Calculated properties

rhombohedral Sc₂InAlO₆ (No. 146), neutral O self-interstitial, 40-site supercell, all Δμ = 0 relative to the elemental phases
functional: DFT-r2SCAN
E_f: 1.68 eV

Si3GeO8 (P1), neutral O vacancy (site 2 of 8), 24-atom cell, from the pure elements
functional: DFT-r2SCAN
remark: doubtful
E_f: 4.50 eV